Q: What does r²SCAN+rVV10 give for the previously adsorbate-free (111) face of Cu2O loaded with 0.8 HBr per square nanometer (surface area of 1.24 nm² per cell) (remark: a rebuilt layer, which a real surface needn't reach; from a provisional projection; its electronic state is in doubt)?
A: The mean ICOHP of the intact back bonds to Cu, O before the modification (surface Cu bonded to 1 Br of the added atoms) is -1.27 eV and the mean ICOHP of the intact back bonds to Cu, O after the modification (surface Cu bonded to 1 Br of the added atoms) is -0.95 eV.